First-principles data

[r2SCAN] Al6 Cu6 Sc1 in Immm: unscreened Drude plasma frequency ħω_p = 5.34 eV, minimum principal-axis bare plasma energy ħω_p,min = 4.77 eV, lowest-energy plasmon = 16.05 eV, plasmonic quality factor −ε_1/ε_2 at 633 nm = 0.15, opaque-surface solar absorptance α_sol = 36 %, visible transmittance T_vis at a film thickness of 10 nm = 22 %
[r2SCAN] Cu1 Ir8 Y3 in R3m: Im ε_inter at ħω = 0.5 eV = 80, Im ε_inter at ħω = 0.75 eV = 82, Im ε_inter at ħω = 1 eV = 59, Im ε_inter at ħω = 1.25 eV = 50, Im ε_inter at ħω = 1.5 eV = 50, Im ε_inter at ħω = 2 eV = 38
[r2SCAN] Cu4 Ge4 Sc2 Y1 in Immm: real part of the relative permittivity at 633 nm = 9.9, imaginary part of the dielectric function at 633 nm = 21
[r2SCAN] β-FeP4 in C2/c: electronic band gap at the r2SCAN level without SOC = 1.10 eV; vs measured: FeP4 (monoclinic, P21/c): band gap = 0.32 eV (300 K, thermal gap, twice the resistivity activation energy, resistivity vs temperature)
[r2SCAN+rVV10 shifted to the HSE06 gap] Bi1 Br6 In1 Mg1 in P-31c: index of refraction at 589 nm for light polarized perpendicular to the c-axis = 2.29, n_c(589 nm) = 2.26
[r2SCAN] Sc3PdAu2 in P4/mmm: width of the energy range where the principal components of Re ε differ in sign = 0.00 eV, absorptive part ε_2 of the interband dielectric function averaged from 800 to 2500 nm = 17
[r2SCAN] P1 Pt1 Ru1 in F-43m: shortest Pt–P distance = 2.41 Å, shortest Ru–P distance = 2.41 Å
[r2SCAN] Cr1 Hf2 Pt9 in P4/mmm: heat of formation = -0.87 eV per atom